## amorphous InGaZnO4 of low density (4.75 g/cm³), O atom (neighbours Ga at 1.91 Å (which has 4 O), In at 1.99 Å (4 O), In at 2.04 Å (5 O); 2.8 Å from the defect) at an O vacancy holding one H (charge +1; as H on metal; the missing O was bonded to 2 In and 1 Ga; nearest metals Ga at 1.8 Å, In at 2.3 Å, In at 2.7 Å, Zn at 3.2 Å and In at 3.5 Å)
r²SCAN results
remark: such values missed their lab check; a learned potential made the glass
C_Q(¹⁷O): 5.29 MHz
quadrupolar asymmetry parameter η_Q: 0.35